Calculated properties

Q: What does rVV10 give for HfV (P-6m2)?
A: The density of states within about 0.2 eV of the Fermi level is 1.476 states/eV per atom, the mean Fermi velocity is 2.250 10⁵ m/s, the spin polarisation near the Fermi level is 50.28 % and the largest spin moment on one atom is 1.006 μB.

Task: estimate the DFT-LDA result for Mg2PbSbBr3 (P4/mmm, No. 123) (pressure: 0.5 GPa).
Answer: density of states within about 0.2 eV of the Fermi level 0.138 states/eV per atom